Computed values

hexagonal Mn₂BiCl (space group P-6m2, No. 187) by r2SCAN → largest on-site spin moment 4.259 μ_B
tetragonal K₃CrF₇ (space group P4/mbm, No. 127), ferromagnetic by PBE → largest on-site spin moment 1.875 μ_B
tetragonal Cs₃CoBr₅ (space group I4/mcm, No. 140), under biaxial strain of +2% in the (001) plane, other dimensions fixed by LDA → largest on-site spin moment 2.400 μ_B, E_strained − E_unstrained 2.861 meV/atom, average in-plane normal stress (+ tensile, − compressive) 0.623 GPa
tetragonal MnSe (space group I-4m2, No. 119), -1.2% isotropic strain within the (110) plane by WC → largest on-site spin moment 3.894 μ_B, E_strained − E_unstrained 0.878 meV/atom, average in-plane normal stress (+ tensile, − compressive) -0.411 GPa
orthorhombic FeTeO₄ (space group Cmmm, No. 65) by r2SCAN (remark: not the ground state) → largest on-site spin moment 3.773 μ_B
orthorhombic Rb₂FeZn₄Sb₄ (space group Cmcm, No. 63) by PBE → largest on-site spin moment 2.890 μ_B
MnF₂, free-standing 2D crystal by HSE06 → largest on-site spin moment 4.655 μ_B
trigonal Mo₃VS₇Se (space group P3m1, No. 156), -1% isotropic strain within the (0001) plane by HSE06 → largest on-site spin moment 1.140 μ_B
PtNi6 (space group R-3m), spins alternating (11-20) planes by PBE → largest on-site spin moment 0.213 μ_B, energy with respect to the ferromagnetically initialized state 61.28 meV per Ni atom
cubic Sr₂CrPbO₆ (space group Fm-3m, No. 225) by HSE06 → largest on-site spin moment 2.206 μ_B
RbMn2F7 (space group Cmmm) by r2SCAN → largest on-site spin moment 3.760 μ_B
tetragonal ScNi₂Si₃ (space group I4/mmm, No. 139) by PBE → largest on-site spin moment 0.000 μ_B
V6Ni7Si2 (space group Fd-3m) by PBE → largest on-site spin moment 0.180 μ_B
monoclinic CuCoW₂O₈ (space group C2/c, No. 15) by r2SCAN → largest on-site spin moment 1.030 μ_B
tetragonal Ba₂MnHgS₄ (space group P4/mmm, No. 123), ferromagnetic by HSE03 → largest on-site spin moment 4.196 μ_B
trigonal KEuPt₂As₂ (space group P-3m1, No. 164) by PBE → largest on-site spin moment 6.893 μ_B
Sr2NbRuO6 (space group P4/mcc) by PBEsol → largest on-site spin moment 0.466 μ_B, E − E(I4/m ordering) 17.26 meV/atom
orthorhombic AuCoO₃ (space group Cmcm, No. 63) by PBE+U → largest on-site spin moment 2.720 μ_B
trigonal LiPdVF₆ (space group P-31c, No. 163) by PBE+U → largest on-site spin moment 1.800 μ_B
tetragonal KCoO₂ (space group I-4, No. 82), under biaxial strain of +1.5% in the (001) plane, other dimensions fixed by PBE → largest on-site spin moment 2.198 μ_B, E_strained − E_unstrained 2.831 meV/atom, average in-plane normal stress (+ tensile, − compressive) 2.119 GPa
orthorhombic Nb₂MnNi₆As₄ (space group Pmn2₁, No. 31) by PBE → largest on-site spin moment 2.590 μ_B
monoclinic TaRuO₄ (space group P2₁/c, No. 14) by PBEsol → largest on-site spin moment 0.198 μ_B
tetragonal Sr₂IrNiO₆ (space group I4/m, No. 87) by optB88-vdW → largest on-site spin moment 1.611 μ_B
monoclinic FeZnAsCl (space group Cm, No. 8), with the lattice vectors of MnZnAsCl by PBE+D3(BJ) → largest on-site spin moment 3.213 μ_B